Computed values

We ran rMS-RPBEl on NiCuTe in F-43m, no. 216 and found that its volume is 16.3 Å³ per atom.